cubic La3AlO (lanthanum aluminum oxide) [Pm-3m, cubic]
functional: r2SCAN
spectral width of the hyperbolic region: 0.00 eV
C*: 3
CIE 1976 lightness (L*): 82.5
redness (a*): 3
b* color value (+ yellow, − blue): 0.0
minimum principal-axis plasma energy ħω_p,min: 3.85 eV

Nd3MnBi5 [P63/mcm]
functional: r2SCAN+rVV10
spectral width of the hyperbolic region: 0.00 eV
C*: 2
CIE 1976 lightness (L*): 78.2
redness (a*): -1
b* color value (+ yellow, − blue): 2
minimum principal-axis plasma energy ħω_p,min: 2.23 eV

tetragonal Fe5Al2B (iron aluminum boride) [I4/mcm, tetragonal]
functional: r2SCAN
spectral width of the hyperbolic region: 0.00 eV
C*: 4
CIE 1976 lightness (L*): 80
redness (a*): 0.00
b* color value (+ yellow, − blue): 4
minimum principal-axis plasma energy ħω_p,min: 2.26 eV

orthorhombic TiNb2C (titanium niobium carbide) [Cmmm, orthorhombic]
functional: r2SCAN
spectral width of the hyperbolic region: 0.00 eV
C*: 4
CIE 1976 lightness (L*): 77.2
redness (a*): 2
b* color value (+ yellow, − blue): -4
minimum principal-axis plasma energy ħω_p,min: 2.54 eV

monoclinic Dy2Cr2C3 (dysprosium chromium carbide) [C2/m, monoclinic]
functional: r2SCAN
spectral width of the hyperbolic region: 0.00 eV
C*: 1
CIE 1976 lightness (L*): 69.9
redness (a*): 1
b* color value (+ yellow, − blue): 0.0
minimum principal-axis plasma energy ħω_p,min: 1.61 eV

rhombohedral Sn2Te3 (tin telluride) [R-3m, rhombohedral]
functional: r2SCAN+rVV10
spectral width of the hyperbolic region: 0.00 eV
C*: 13
CIE 1976 lightness (L*): 69
redness (a*): 9
b* color value (+ yellow, − blue): -9
minimum principal-axis plasma energy ħω_p,min: 3.67 eV

Ho3Mg8 [R-3m]
functional: r2SCAN+rVV10
spectral width of the hyperbolic region: 0.00 eV
C*: 3
CIE 1976 lightness (L*): 82
redness (a*): 0.00
b* color value (+ yellow, − blue): 3
minimum principal-axis plasma energy ħω_p,min: 3.41 eV

tetragonal Zr3Si (zirconium silicide) [P42/n, tetragonal]
functional: r2SCAN
spectral width of the hyperbolic region: 0.00 eV
C*: 5
CIE 1976 lightness (L*): 78
redness (a*): 1
b* color value (+ yellow, − blue): 5.2
minimum principal-axis plasma energy ħω_p,min: 1.40 eV

orthorhombic TaRhGe (tantalum rhodium germanide) [Pnma, orthorhombic]
functional: r2SCAN
spectral width of the hyperbolic region: 0.00 eV
C*: 4
CIE 1976 lightness (L*): 78.1
redness (a*): -2
b* color value (+ yellow, − blue): 4
minimum principal-axis plasma energy ħω_p,min: 1.39 eV

B2 ZnSc
functional: r2SCAN
spectral width of the hyperbolic region: 0.00 eV
C*: 3
CIE 1976 lightness (L*): 75.1
redness (a*): 0.00
b* color value (+ yellow, − blue): 3
minimum principal-axis plasma energy ħω_p,min: 4.76 eV

trigonal dimolybdenum carbide [P-31m, trigonal]
functional: r2SCAN+rVV10
spectral width of the hyperbolic region: 0.00 eV
C*: 1
CIE 1976 lightness (L*): 79
redness (a*): 0.00
b* color value (+ yellow, − blue): 1
minimum principal-axis plasma energy ħω_p,min: 4.66 eV

triclinic Hf4ZrC4 (hafnium zirconium carbide) [P-1, triclinic]
functional: r2SCAN
spectral width of the hyperbolic region: 0.00 eV
C*: 1
CIE 1976 lightness (L*): 71
redness (a*): -1
b* color value (+ yellow, − blue): 1
minimum principal-axis plasma energy ħω_p,min: 2.24 eV